Calculated properties

[DFT-r2SCAN] amorphous form of InGaZnO₄, O atom (neighbours Ga at 1.80 Å (which has 4 O), Zn at 1.86 Å (4 O), Zn at 1.94 Å (4 O); 2.52 Å from the defect) at an O vacancy (charge +2; the missing O was bonded to 1 In, 1 Ga and 1 Zn; nearest metals In at 1.7 Å, Zn at 2.1 Å, Zn at 3.0 Å, Ga at 3.1 Å and Ga at 3.4 Å) (remark: not checked against measurements; a learned potential made the glass; includes a lasting rearrangement of the glass; without the cell's charged background, about 0.2 eV higher per unit of positive charge; with the core hole its sign may differ): initial-state O 1s binding-energy shift (relative to its element's mean in the defect-free film) = -0.14 eV, initial-state O 1s binding-energy shift (relative to the same atom without the defect) = -0.41 eV
[rev-vdW-DF2//r2SCAN+rVV10] a-SiO₂ (4.1 OH/nm²), reaction O-H* + CoCp2 → O-Co(C5H5)* + CpH (CoCp2 = bis(cyclopentadienyl)cobalt) at a full inhibitor layer of bis(dimethylamino)dimethylsilane (bound by SiMe2(NMe2)2 + H* → SiC4H12N* + C2H7N; 2.1 per nm²), 1.45 nm² cell (remark: not checked against measurements; one patch of a glass that a learned potential made; the slab has a lower form): transition-state energy (relative to the separated reactants) = 2.04 eV, activation barrier (from the adsorbed state) = 2.73 eV, shift of the transition-state energy by the inhibitor (inhibited less uninhibited surface, each at its best site) = 2.09 eV, reaction energy (from the separated reactants to the adsorbed products) = 0.63 eV, reaction energy (from the separated reactants to the separated products) = 1.28 eV